Q: What does the study of a defect (r2SCAN, against HSE06's band edges, with one trapped carrier's self-interaction removed) give for a Tl-site vacancy in TlAlO2 (R32)?
A: The energy of formation of the defect with the Fermi energy at the gap centre, in the growth limit that favours it is -0.21 eV.

Q: What does the study of a defect (r2SCAN, against HSE06's band edges, with one trapped carrier's self-interaction removed) give for a Ba antisite on the Bi site in Ba2BiTaO6 (R-3)?
A: The energy of formation of the defect with the Fermi energy at the gap centre, in the growth limit that favours it is 0.05 eV.